When Ca$_4$GeTe$_4$Se in I4, #79 is calculated with optB88-vdW, the calculated band-gap energy is 1.99 eV. When a (100) slab of HfZrAg in P4/nmm, #129 (slab thickness = 7.7 Å) is calculated with r2SCAN, the calculated band-gap energy is 0.00 eV.